DFT results

* aminated m-HfO2(001) with 3.8 bridging NH2/nm² and 3.8 bridging OH/nm², Co atom (in C7H5CoO2; bonded to 7 C) of reacted CoCp(CO)2 (turned into C7H7CoNO2 (with NH2 from the slab, on Hf)), θ = 0.95 nm⁻²: r2SCAN+rVV10 (remark: the surface is metastable, as it has a lower form; other products may be lower) shortest bond length Co-C 1.67 Å, longest bond length Co-C 2.11 Å, height above the adsorbate-free surface's top heavy atom 2.2 Å